First-principles data

r²SCAN predicts that BaCu<sub>13</sub> (Fm-3c) has a formation energy from the elements of -0.01 eV atom⁻¹.
r²SCAN gives HfNiAs (R3m) a formation energy from the elements of -0.84 eV atom⁻¹.
r²SCAN predicts that Sc<sub>2</sub>C (P-3m1) has a formation energy from the elements of -0.55 eV atom⁻¹.
HSE06 gives In<sub>8</sub>ZrRu(BO<sub>3</sub>)<sub>10</sub> (P1) a theoretical E<sub>g</sub> of 1.86 eV.
r2SCAN+rVV10 predicts that a (11-24)-oriented KBaPdTaO<sub>6</sub> surface (P6<sub>3</sub>mc) (remark: may be polar) has a surface energy per unit area of 1.48 J/m^2.
r²SCAN gives a (111)-oriented Th<sub>3</sub>InN surface (Pm-3m) a workfunction of 3.60 eV.
r²SCAN predicts that Au<sub>7</sub>Zn (I4/mmm) has a total magnetic moment per atom of 0.00 μB per atom.
r²SCAN predicts that Gd<sub>4</sub>Cr<sub>4</sub>SiO<sub>20</sub> (I4<sub>1</sub>/a) has a formation energy from the elements of -2.67 eV atom⁻¹.